DFT results

## 4H-Ag [P63/mmc], -1% biaxial strain in the (0001) plane
r2SCAN meta-GGA results
remark: doubtful
elastic strain energy: 2.120 meV atom⁻¹